* In5Ga3Te4Se4 (space group P3m1), P substituting for Se (site 2 of 4), 1 in 12: HSE06+D3(BJ) total magnetization of the cell 1 μ_B, largest local magnetic moment (spin contribution) 0.294 μ_B
* monoclinic ordered LiInS0.5Te1.5 (space group C2, monoclinic), Sb at the Te position (site 1 of 2), 1 in 12: r2SCAN+D3(BJ)-ATM total magnetization of the cell 1 μ_B, largest local magnetic moment (spin contribution) 0.404 μ_B
* tetragonal ordered GaP0.75Sb0.25 (space group I-42m, tetragonal), neutral Sb vacancy, 32-atom cell: LDA (remark: doubtful) total magnetization of the cell 0.000 μ_B, largest local magnetic moment (spin contribution) 0.000 μ_B
* ZrTiO4 (space group I41md), neutral Zr vacancy, 36-atom cell: r2SCAN total magnetization of the cell 3.96 μ_B
* trigonal ordered Mg0.5Zn0.5Se (space group P3m1, trigonal), Sb at the Se position (site 6 of 6), 5.56% Sb: r2SCAN total magnetization of the cell 1 μ_B, largest local magnetic moment (spin contribution) 0.286 μ_B
* YSc4AlN6 (space group P3m1), neutral Y vacancy, 48-atom cell: r2SCAN+D3(BJ)-ATM (remark: doubtful: the moment doesn't fit the electron count, so bands are partly filled on this k-mesh) total magnetization of the cell 1.806 μ_B, largest local magnetic moment (spin contribution) 0.224 μ_B
* trigonal MgZn5Te6 (space group P3m1, trigonal), Sb at the Te position (site 5 of 6), 1 in 18: mTASK (remark: doubtful) total magnetization of the cell 0.435 μ_B, largest local magnetic moment (spin contribution) 0.080 μ_B
* reidite (zirconium orthosilicate), Ir at the Zr position, 1 in 8: r2SCAN total magnetization of the cell 1 μ_B, largest local magnetic moment (spin contribution) 0.557 μ_B
* Sr2NiWO6 (space group I4/m), Zn substituting for Ni, 1 in 4: optB88-vdW total magnetization of the cell 6 μ_B, largest local magnetic moment (spin contribution) 1.591 μ_B
* K4Ru2OCl10 (space group I4/mmm), Ca substituting for K (12-fold site), 25% Ca: PBEsol total magnetization of the cell 1 μ_B, largest local magnetic moment (spin contribution) 0.261 μ_B
* Na2CrO4 (space group I-42m), neutral Cr vacancy, 28-atom cell: PBEsol total magnetization of the cell 6 μ_B, largest local magnetic moment (spin contribution) 1.382 μ_B
* trigonal MgZn5S3Te3 (space group P3m1, trigonal), neutral Zn vacancy (site 2 of 5), 36-atom cell: PBEsol (remark: doubtful) total magnetization of the cell 0.326 μ_B, largest local magnetic moment (spin contribution) 0.056 μ_B